At the DFT (r2SCAN) level, monoclinic Sr<sub>2</sub>Ag<sub>2</sub>IrO<sub>6</sub> (C2/m, No. 12) shows an electric field gradient V<sub>zz</sub> at Ir of -29.5 ×10²¹ V/m², an EFG asymmetry (Ir) of 0.19, an unsigned quadrupole coupling constant (QCC) of Ir of 582 MHz and a highest pure quadrupole resonance frequency of iridium of 292 MHz.

According to DFT (r2SCAN), monoclinic La<sub>8</sub>Ir<sub>4</sub>Pd (C2/m, No. 12) has an electric field gradient V<sub>zz</sub> at Pd of 2.84 ×10²¹ V/m², an EFG asymmetry (Pd) of 0.51, an unsigned quadrupole coupling constant (QCC) of Pd of 45.3 MHz and a highest pure quadrupole resonance frequency of palladium of 13.0 MHz.

According to DFT (r2SCAN), tetragonal MoCrPt<sub>6</sub> (P4/mmm, No. 123) has an electric field gradient V<sub>zz</sub> at Mo of -0.28 ×10²¹ V/m², an unsigned quadrupole coupling constant (QCC) of Mo of 0.150 MHz and a highest pure quadrupole resonance frequency of molybdenum of 0.045 MHz.

According to DFT (r2SCAN), tetragonal LaNiPtGa<sub>2</sub> (P4/nmm, No. 129) has an electric field gradient V<sub>zz</sub> at Pt of 2.39 ×10²¹ V/m² and an EFG asymmetry (Pt) of 0.00.

According to DFT (r2SCAN), monoclinic Sr<sub>8</sub>ZnIn<sub>2</sub> (C2/m, No. 12) has an electric field gradient V<sub>zz</sub> at Zn of -0.81 ×10²¹ V/m², an EFG asymmetry (Zn) of 0.98, an unsigned quadrupole coupling constant (QCC) of Zn of 2.39 MHz, a highest pure quadrupole resonance frequency of zinc of 0.635 MHz, an electric field gradient V<sub>zz</sub> at In of -8.19 ×10²¹ V/m² and an EFG asymmetry (In) of 0.68.

At the DFT (r2SCAN) level, Hf3AuGa3 (C2/m) shows an electric field gradient V<sub>zz</sub> at Au of 18.6 ×10²¹ V/m², an EFG asymmetry (Au) of 0.41, an unsigned quadrupole coupling constant (QCC) of Au of 246 MHz and a highest pure quadrupole resonance frequency of gold of 126 MHz.

At the DFT (r2SCAN) level, tetragonal YIrSbO (P4/nmm, No. 129) shows an electric field gradient V<sub>zz</sub> at Ir of 12.2 ×10²¹ V/m², an EFG asymmetry (Ir) of 0.00, an unsigned quadrupole coupling constant (QCC) of Ir of 242 MHz and a highest pure quadrupole resonance frequency of iridium of 121 MHz.

At the r2SCAN+U+rVV10 level, trigonal Cs<sub>3</sub>Cu<sub>2</sub>HgCl<sub>9</sub> (P-3m1, No. 164) shows an electric field gradient V<sub>zz</sub> at Hg of -1.61 ×10²¹ V/m², an EFG asymmetry (Hg) of 0.00, an unsigned quadrupole coupling constant (QCC) of Hg of 15.0 MHz and a highest pure quadrupole resonance frequency of mercury of 7.51 MHz.